First-principles data

crystal	method	remark	valence band offset (ZnSiAs$_2$ relative to AlInP$_2$) [eV]	conduction band offset (ZnSiAs$_2$ relative to AlInP$_2$) [eV]
tetragonal zinc silicon arsenide (110)/tetragonal AlInP$_2$(112) [zincblende (110)], coincidence cell 3	HSE06	not checked against measurements	0.50	0.01